First-principles data

1. Al4PNSb2 (space group I-42m): TASK calculated E_gap 0.00 eV
2. NbMo3Se7Te (space group P3m1): optB88-vdW average DOS within approximately ±0.4 eV of the Fermi level 0.267 states/eV per atom
3. Hg4ZnSe2Te3 (space group R3m): Stillinger-Weber (force field) (remark: without LO-TO splitting) highest phonon wavenumber at q = 0 (without LO–TO splitting) 289 cm-1
4. Cs2TiCl4IBr (space group I4mm): DFT-PBEsol enthalpy of formation -1.78 eV per atom
5. Hf4MoSe8Te2 (space group P3m1): hybrid DFT (HSE06) (remark: doubtful: it includes the strain energy of another functional's geometry) enthalpy of formation -1.14 eV per atom
6. C2H6Br5SeTa (space group Cmc21), at a pressure of 1 GPa: r²SCAN+D3(BJ) (remark: without LO-TO splitting) highest phonon wavenumber at q = 0 (without LO–TO splitting) 3190 cm-1
7. InBi (space group P4/mmm), at a pressure of 1 GPa: DFT (r2SCAN) lattice parameter a 3.387 angstrom, c-axis length 5.092 angstrom, crystal density 9.206 g/cm3, ⟨d_NN⟩ 3.387 angstrom, minimum distance from Bi to its nearest neighbors 3.387 angstrom, longest Bi bond length in the first coordination shell 3.495 angstrom
8. UAs (space group Fm-3m): HISS magnetic moment 1.49 Bohr magnetons per atom
9. In2Al3AsBi4 (space group R3m), constrained to the In2Al3AsSb4 lattice: DFT-PBEsol C44 17.18 GPa, Voigt-Reuss-Hill Poisson ratio ν_VRH 0.353, polycrystalline longitudinal sound velocity 3.565 km s⁻¹, polycrystalline transverse sound velocity 1.701 km s⁻¹, Debye temperature derived from elastic moduli 183.4 K
10. Ba2Ga3Al4Ge (space group P-4m2), +4.5% biaxial strain parallel to (001): DFT-PBEsol average DOS within approximately ±0.2 eV of the Fermi level 0.325 states/eV per atom, average in-plane normal stress (+ tensile, − compressive) 3.804 GPa
11. MnGeO3 (space group Cmcm): DFT (r2SCAN) (remark: not the ground state) enthalpy of formation -1.84 eV per atom
12. Sn2Te3 (space group R-3m), on the lattice of Pt2Te3: hybrid DFT (HSE06) (remark: doubtful) average DOS within approximately ±0.2 eV of the Fermi level 0.290 states/eV per atom
13. Cd4MgS5 (space group I-4m2): DFT (r2SCAN) Debye temperature derived from elastic moduli 235.8 K
14. B5N4P (space group Imm2): PET-MAD-S 1.6 (machine-learned potential) frequency of the lowest Γ-point optical mode (negative values denote imaginary frequencies) 324.4 cm-1
15. Tl3SeO4F (space group I4/mcm), constrained to the K3SeO4F lattice: DFT (LDA) calculated E_gap 2.17 eV
16. Ag9Li (space group P4/m): SevenNet-0 (machine-learned potential) bulk modulus 80 GPa
17. MoCoGaC (space group P-6m2): DFT (LDA) (remark: doubtful: it includes the strain energy of another functional's geometry) total energy with respect to the P-3m1 structure 11.68 meV per atom
18. CrPt6Ga (space group P4/mmm): MACE-MPA-0 (machine-learned potential) C44 94.31 GPa, Voigt-Reuss-Hill Poisson ratio ν_VRH 0.344, polycrystalline longitudinal sound velocity 4.315 km s⁻¹, polycrystalline transverse sound velocity 2.103 km s⁻¹, Debye temperature derived from elastic moduli 284.0 K
19. B4NP2As (space group P3m1): optPBE-vdW V/N 11.0 Å^3/atom
20. MgCdPt3Si (space group R3m): hybrid DFT (HSE06) average DOS within approximately ±0.2 eV of the Fermi level 0.158 states/eV per atom
21. C8H8O2Te2 (space group P-1), at 1.5 GPa: r²SCAN+D3(BJ) V/N 10.4 Å^3/atom
22. MoWSi2C4 (space group P3m1): DFT (r2SCAN) V/N 11.5 Å^3/atom
23. In2Al5P6As (space group R3m): hybrid DFT (HSE06) lattice parameter a 3.974 angstrom, c-axis length 68.20 angstrom, crystal density 3.340 g/cm3, ⟨d_NN⟩ 2.391 angstrom, minimum distance from As to its nearest neighbors 2.441 angstrom, longest As bond length in the first coordination shell 2.626 angstrom
24. Pt6Al (space group R-3): PET-OMat-S (machine-learned potential) C11 317.3 GPa, C12 208.2 GPa, C13 135.9 GPa, C33 345.3 GPa, C44 -3.64 GPa